1. Se (Pm-3m): PBE+D3(BJ) DOS near EF (about ±0.2 eV) 0.486 states/eV per atom, Fermi velocity averaged over the Fermi surface 16.07 10⁵ m/s, energy per atom referenced to the P3221 structure 102.1 meV per atom
2. InGaSe₂Te (R3m): r2SCAN+D3(BJ) volume 25.3 Å³ per atom
3. rubidium cadmium bromide (P6₃mc): rSCAN volume 34.0 Å³ per atom
4. TiCrCo4 (F-43m): MACE-MPA-0 (machine-learned potential) polycrystalline shear modulus in the Voigt-Reuss-Hill approximation 76.13 GPa, Young's modulus (Voigt–Reuss–Hill average) 200.5 GPa, elastic stiffness coefficient c11 264.8 GPa, elastic stiffness coefficient c12 141.0 GPa, elastic stiffness coefficient c44 87.41 GPa, Poisson's ratio from the Hill-averaged bulk and shear moduli 0.317